DFT results

TiPd2Cd (P4/mmm) by PBEsol => volume 15.9 Å³/atom
rhombohedral KBiTe2 (R-3m) by PBEsol => volume 36.0 Å³/atom